DFT results

Within PBEsol ΔSCF on HSE06 geometries, the mean line of the regular O atoms inside the amorphous Al2O3 in a stack of orthorhombic HfO2(100) on amorphous Al2O3 (remark: one small model of the interface; the band offset between the layers probably has the wrong sign) is found to have a core-level O 1s binding energy (from the valence band maximum of orthorhombic HfO2, calibrated to one measured line) of 529.24 eV. W on Ru's site at the coherent twin boundary on (10-11) in Ru (P63/mmc) was studied in r2SCAN meta-GGA, where its Bader charge of W (on the tighter site in the fault plane) equals 0.91 e, its distance from W to its nearest atom (on the tighter site in the fault plane) equals 2.527 Å, its Bader charge of W (far from the fault) equals 0.91 e, its distance from W to its nearest atom (far from the fault) equals 2.655 Å and its relaxation volume (far from the fault) equals 2.4 Å³. B on Si's site next to interstitial Fe in diamond cubic Si (Fd-3m) (in its lowest form at each charge) was studied in HSE06 hybrid DFT, where its transition level above the valence band top at a hydrostatic volume change of -1.5% (+1/0) equals 0.054 eV, its transition level above the valence band top at a hydrostatic volume change of +1.5% (+1/0) equals 0.102 eV, its transition level above the valence band top at -1% strain under uniaxial stress along [110] in the most favourable orientation (+1/0) equals 0.004 eV and its transition level above the valence band top at +1% strain under uniaxial stress along [110] in the most favourable orientation (+1/0) equals 0.055 eV. Hf on C's site in 4H-SiC (P63mc) (on the 2b site with 4 Si neighbours at a mean 1.88 Å) was studied in r2SCAN meta-GGA, where its Bader charge of the Hf atom (defect charge +3) equals 1.44 e, its Bader charge of the Hf atom (defect charge +2) equals 1.38 e, its Bader charge of the Hf atom (defect charge +1) equals 1.17 e, its Bader charge of the Hf atom (defect charge 0) equals 0.98 e and its Bader charge of the Hf atom (defect charge -1) equals 1.17 e. The ligand transfer F* + Al(CH3)3 → CH3* + AlF(CH3)2, which hands CH3 to a top Al atom (originally bonded to 3 O and 3 F) on fluorinated α-Al2O3(0001), with 15.3 F per nm² (1.37 nm² cell) was studied in ωB97M-V//r2SCAN+rVV10 (remark: not checked against measurements; a surface atom is also pulled from its site), where its reaction energy (from the separated reactants to the adsorbed products, before desorption) equals 0.24 eV. Within ωB97X-D3(BJ), gaseous WF5(NH2)⁻ (doublet, anion of: amidopentafluorotungsten) is found to have a largest F-W-N angle of 180 degrees. Within scalar-relativistic r2SCAN, an isolated system of one neutral lanthanum atom and one neutral bismuth atom (lowest-energy spin-unrestricted solution found) is found to have an expectation value of S² (1.5 Å apart) of 2.01, an expectation value of S² (1.6 Å apart) of 2.01, an expectation value of S² (1.8 Å apart) of 2.01, an expectation value of S² (2 Å apart) of 2.01, an expectation value of S² (2.2 Å apart) of 2.01 and an expectation value of S² (2.4 Å apart) of 0.00. An In atom (bonded to 5 O; 3.77 Å from the defect) at an O vacancy (charge 0; the missing O was bonded to 3 In and 1 Zn; nearest metals In at 1.7 Å, In at 2.1 Å, Zn at 2.4 Å, In at 2.7 Å and Zn at 3.1 Å) in a-InGaZnO (In:Ga:Zn = 4:2:3) was studied in r2SCAN meta-GGA (remark: such values missed their lab check, which had only other elements; a learned potential made the glass; it may ionize in a larger cell; the sign means little, as η is near 1), where its quadrupole coupling C_Q of ¹¹⁵In equals 165 MHz and its field-gradient asymmetry η equals 0.93. A Zn atom (bonded to 5 O at 1.93 to 2.29 Å) in a-InGaZnO (In:Ga:Zn = 2:1:2) (defect-free, melt-quenched sample 4) was studied in r2SCAN with semicore states (remark: such values missed their lab check; a learned potential made the glass), where its quadrupole coupling C_Q of ⁶⁷Zn equals 21.0 MHz. Within r2SCAN+rVV10, a (001)-oriented ferroelectric PbTiO$_3$ film (P4mm) sandwiched between short-circuited rhodium-terminated RhAl(001) electrodes (17 cation planes thick, ending in PbO, CsCl-type RhAl strained to fit the film, abrupt single-domain model, at the interface that the polarization points toward) (remark: not checked against measurements; the electrode is strained by up to 7.8%) is found to have a distance from the film's outermost cations to the electrode's first plane of 2.59 Å, a buckling of the electrode's first plane of 0.08 Å, a Bader charge of the nearer half of the electrode of -1.51 e/nm², a mean Bader charge of the film's outermost O of -1.16 e and a greatest height of the film's O beyond its outermost cations of -0.44 Å. Si (Fd-3m) with Ge on 3.12% of the Si sites (1.5×10²¹ cm⁻³) (periodic array of neutral dopants, at the undoped r2SCAN lattice, no spin-orbit coupling) was studied in LAK on r2SCAN geometries (remark: not checked against measurements), where its band velocity relative to the undoped band's (corrected for the array's band folding, conduction band, at the level that one electron per dopant would reach) equals 1, its spectral weight kept by the unfolded band (conduction band, at the level that one electron per dopant would reach) equals 99 %, its share of the band on Ge (conduction band, at the level that one electron per dopant would reach) equals 3.7 % and its share of the band on the replaced atom before doping (conduction band, at the level that one electron per dopant would reach) equals 3.1 %. A Zn atom (bonded to 3 O; to 4 O without the defect; 1.91 Å from the defect) at an O vacancy holding one H (charge +1; as H on metal; the missing O was bonded to 1 In and 3 Zn; nearest metals Zn at 1.9 Å, Zn at 2.3 Å, In at 2.6 Å, Zn at 2.9 Å and Ga at 3.2 Å) in amorphous InGaZnO4 (cooled at 270 K/ps) was studied in r2SCAN meta-GGA (remark: not checked against measurements; a learned potential made the glass; includes a lasting rearrangement of the glass; without the cell's charged background, about 0.2 eV higher per unit of positive charge; with the core hole its sign may differ), where its initial-state Zn 1s binding-energy shift (relative to its element's mean in the defect-free film) equals 0.54 eV and its initial-state Zn 1s binding-energy shift (relative to the same atom without the defect) equals 0.73 eV. Within r2SCAN-D4/SMD//B3LYP-D4 with no outer waters and a literature proton hydration energy, the acid ionization of [MoO$_2$F$_2$(H$_2$O)$_2$] to [MoO$_2$F$_2$(OH)]⁻ and H⁺ with loss of H$_2$O in aqueous solution (remark: the same calculation in ωB97M-V/SMD missed its lab check; the method's mean absolute error on like measurements is 4.0 log units) is found to have a pKa at 25 °C of 1.2. Within DD-r2SCAN, Ti on Hf's site next to a vacancy of O in HfO2 (Pca21) (in its lowest form at each charge) (remark: the supercell may bias an open shell's anisotropy; not checked against measurements) is found to have a lowest principal value of the elastic dipole (positive if it expands the crystal) (charge -1, Fermi level at the valence band top) of -5.4 eV, a middle principal value of the elastic dipole (positive if it expands the crystal) (charge -1, Fermi level at the valence band top) of -4.5 eV and a highest principal value of the elastic dipole (positive if it expands the crystal) (charge -1, Fermi level at the valence band top) of -0.2 eV. Within HSE06 ΔSCF on r2SCAN+rVV10 geometries, a C atom (in C4H11NSi; bonded to 2 H and Si) of the adsorbed product of the step O-SiMe2(NMe2)* + H → O-SiMe(NMe2)(CH2)* + H2 (earlier: SiMe2(NMe2)2 binds at O-H and loses NMe2 as HNMe2) on low-cristobalite SiO$_2$ (101) facet terminated by single silanols at 4.9/nm² (coverage 0.61 × 10¹⁴ cm⁻²) (remark: not checked against measurements; the product may have lower forms; less sure, as electrons probably drifted into a level that the hole pulls down; about the mean of a spin-split line) is found to have a core-level C 1s binding-energy shift (relative to C bonded to 3 H and Si in gaseous SiMe2(NMe2)2) of 1.36 eV. Within RPBE//rev-vdW-DF2, surface reaction Rh(CH$_3$NC(CH$_3$)NCH$_2$)(CO)$_2$* = Rh(CO)$_2$* + CH$_3$NC(CH$_3$)NCH$_2$* at Rh(111) (remark: this method puts whole depositions too far uphill; a bond is so stretched that an adsorbate may be little more than its pieces; a ligand is bound by another atom than usual) is found to have a reaction energy (each species adsorbed separately) of -0.53 eV. Within DFT-LDA, polar Pca2₁ ZrO$_2$ with cation-site fractions of 3.12% Lu and 3.12% Ta (stress-free, one Zr$_{30}$LuTaO$_{64}$ SQS, monodomain, 1 = long axis, 3 = polarization direction with fluorite as the nonpolar reference) (remark: not checked against measurements) is found to have a piezoelectric constant d33 of -3.4 pm/V, a piezoelectric constant d31 of -0.9 pm/V, a piezoelectric constant d32 of -2.7 pm/V, a piezoelectric constant d15 of -2.0 pm/V, a piezoelectric constant d24 of 9.0 pm/V and a piezoelectric constant d33,f of a clamped film (along c) of -4.73 pm/V. Within HSE06 hybrid DFT, L12 LaPb3 (Pm-3m) (r2SCAN structure) is found to have a mean Fermi velocity of 10.6 ×10⁵ m/s. Within transition-state theory on HSE06-D3(BJ)//r2SCAN+rVV10, the reaction SiCl2* → SiCl* + Cl* (decomposition of an adsorbed fragment; the group's Cl moves to a surface Ge atom that is two bonds from its site) bridging the two atoms of one dimer (Ge and Ge) on otherwise unpassivated Si(001)-(2×1) with Ge in the topmost layer (2.36 nm² supercell) (remark: r2SCAN+rVV10 missed its lab check on barriers) is found to have a log10 of the rate constant of crossing the barrier in s⁻¹ (400 °C) of 5.6, a log10 of the rate constant of crossing the barrier in s⁻¹ (600 °C) of 7.2, a log10 of the rate constant of crossing the barrier in s⁻¹ (800 °C) of 8.2 and a log10 of the rate constant of crossing the barrier in s⁻¹ (1000 °C) of 8.9. Within r2SCAN+rVV10, O adatom on free-standing monolayer GaSe (remark: the same atoms are lower as another defect; such values missed their lab check) is found to have a transition level above valence band (0/-1) of 2.78 eV, a transition level below conduction band (0/-1) of -0.19 eV, a transition level relative to the vacuum level (0/-1) of -3.30 eV, a transition level above valence band (-1/-2) of 2.95 eV, a transition level below conduction band (-1/-2) of -0.36 eV and a transition level relative to the vacuum level (-1/-2) of -3.13 eV. Within DFT (PBEsol), Al (Fm-3m) (in tension along [110], other stresses relaxed) is found to have a true tensile stress (at 1% tensile strain) of 0.82 GPa, a true tensile stress (at 2.5% tensile strain) of 1.91 GPa, a true tensile stress (at 5% tensile strain) of 3.41 GPa, a true tensile stress (at 7.5% tensile strain) of 4.35 GPa, a true tensile stress (at 10% tensile strain) of 4.77 GPa and a true tensile stress (at 12.5% tensile strain) of 4.98 GPa. a dangling bond of N3≡Si• type near the Si$_3$N$_4$ interface with both polar faces of GaN (5.1 Å into the amorphous Si3N4 from interface 2, the N face, (000-1), of GaN against Si3N4, total charge 0, reaction: among the atoms of Si-H + NH3, a step that breaks Si-H, Si-H and N-H and forms Si-H, Si-H and H-N) was studied in r2SCAN+rVV10 (remark: one path at one site in one model; a more direct path may be much lower; not checked against measurements), where its energy of the transition state relative to the neutral passivated site alone and NH3 in the gas equals 2.11 eV. Within scalar-relativistic r2SCAN, an isolated system of one neutral fluorine atom and one neutral mercury atom (lowest-energy state found, with respect to the isolated atoms) (remark: not checked against measurements) is found to have an interaction energy (0.6 Å apart) of 610.7 eV, an interaction energy (0.7 Å apart) of 354.0 eV, an interaction energy (0.8 Å apart) of 213.1 eV, an interaction energy (0.9 Å apart) of 131.2 eV, an interaction energy (1 Å apart) of 81.37 eV and an interaction energy (1.1 Å apart) of 50.27 eV. A Ga atom (bonded to 4 O; 3.23 Å from the defect) at interstitial H (charge -1; as H on metal; nearest metals Zn at 1.7 Å, Zn at 2.0 Å, Zn at 2.2 Å, Zn at 3.0 Å and Ga at 3.2 Å) in a-Ga-Zn-O (cation ratio Ga:Zn = 1:5) was studied in r2SCAN meta-GGA (remark: not checked against measurements; a learned potential made the glass; usually not the lowest form at this charge; without the cell's charged background, about 0.2 eV higher per unit of positive charge; with the core hole its sign may differ), where its initial-state Ga 1s binding-energy shift (relative to its element's mean in the defect-free film) equals -0.03 eV and its initial-state Ga 1s binding-energy shift (relative to the same atom without the defect) equals -0.03 eV.